Formula & Case & Method & Remark & Mole fraction at T(P$_{vap}$ = 1 Torr) \\
\hline
gaseous RhC22H38N4 in the saturated vapor over solid Rh2(C11H19N2)4 (C11H19N2 has SMILES CC(C)(C)c1cc(C(C)(C)C)[n-]n1) & C2/c molecular crystal with 2 formula units in the primitive unit cell & r2SCAN-D4//rev-vdW-DF2 & the same calculation in rev-vdW-DF2 missed its lab check on differences between like compounds; melting and decomposition are ignored; this method overstates metal-organics' vapor pressures, on average over tenfold & 1.2e-13 \\
gaseous Nb4F20 in the saturated vapor over solid Nb4F20 & crystalline molecular solid, C2/m symmetry, primitive-cell Z = 1 & r2SCAN-D4//rev-vdW-DF2 & the same calculation in rev-vdW-DF2 missed its lab check on differences between like compounds; melting and decomposition are ignored & 0.94 \\
gaseous AlC6H16NO in the saturated vapor over solid Al2(C2H6NO)2(Et)4 (C2H6NO has SMILES NCC[O-]) & molecular crystal, space group P21/c, 2 formula units per primitive cell & PBE0-D4//rev-vdW-DF2 & the same calculation in rev-vdW-DF2 missed its lab check on differences between like compounds; melting and decomposition are ignored; this method overstates metal-organics' vapor pressures, on average over tenfold & 0.0033 \\
gaseous MoCl4O in the saturated vapor over solid Mo2O2Cl8 & molecular crystal, space group P-1, 1 formula unit per primitive cell & r2SCAN+rVV10//rev-vdW-DF2 & the same calculation in rev-vdW-DF2 missed its lab check on differences between like compounds; melting and decomposition are ignored & 1 \\
gaseous WSF4 in the saturated vapor over solid WSF4 & chain structure, space group Pca21, 8 formula units per primitive cell & r2SCAN+rVV10//rev-vdW-DF2 & the same calculation in rev-vdW-DF2 missed its lab check on differences between like compounds; melting and decomposition are ignored & 1 \\
gaseous Be2Cl4 in the saturated vapor over solid BeCl2 & chain structure, space group Ibam, 2 formula units per primitive cell & r2SCAN+rVV10//rev-vdW-DF2 & the same calculation in rev-vdW-DF2 missed its lab check on differences between like compounds; melting and decomposition are ignored & 0.31 \\
gaseous OsC8F6HN2O3 in the saturated vapor over solid Os2(C5HF6N2)2(CO)6 (C5HF6N2 has SMILES FC(F)(F)c1cc(C(F)(F)F)[n-]n1) & P$\bar{4}$21m molecular crystal with 2 formula units in the primitive unit cell & r2SCAN-D4//rev-vdW-DF2 & the same calculation in rev-vdW-DF2 missed its lab check on differences between like compounds; melting and decomposition are ignored; this method overstates metal-organics' vapor pressures, on average over tenfold & 5.3e-23 \\
gaseous Ga2I6 in the saturated vapor over solid Ga2I6 & P21/c molecular crystal with 2 formula units in the primitive unit cell & r2SCAN+rVV10//rev-vdW-DF2 & the same calculation in rev-vdW-DF2 missed its lab check on differences between like compounds; melting and decomposition are ignored & 0.23 \\
gaseous CdI2 in the saturated vapor over solid CdI2 & layered structure, space group P-3m1, 1 formula unit per primitive cell & PBE0-D4//rev-vdW-DF2 & the same calculation in rev-vdW-DF2 missed its lab check on differences between like compounds; melting and decomposition are ignored & 1 \\
gaseous OsC4O4 in the saturated vapor over solid Os3(CO)12 & P21/c molecular crystal with 4 formula units in the primitive unit cell & rev-vdW-DF2 & this method missed its lab check on differences between like compounds; melting and decomposition are ignored; this method overstates metal-organics' vapor pressures, on average over tenfold; this functional's sublimation energies depend on the pseudopotentials & 1.6e-13 \\
gaseous MoCl5 in the saturated vapor over solid Mo2Cl10 & C2/m molecular crystal with 3 formula units in the primitive unit cell & r2SCAN+rVV10//rev-vdW-DF2 & the same calculation in rev-vdW-DF2 missed its lab check on differences between like compounds; melting and decomposition are ignored; the crystal's vibrations may need more k-points; the crystal's electronic state is unsure & 1 \\
gaseous CuC10H21N2 in the saturated vapor over solid Cu2(C10H21N2)2 (C10H21N2 has SMILES CCC(C)N=C(C)[N-]C(C)CC) & disordered molecular crystal modeled as ordered, space group C2/c, 2 formula units in the primitive cell & r2SCAN+rVV10//rev-vdW-DF2 & the same calculation in rev-vdW-DF2 missed its lab check on differences between like compounds; melting and decomposition are ignored; the crystal's structure is less sure, from a coarse mesh; a very soft mode may overstate the entropy and pressure & 4.1e-19 \\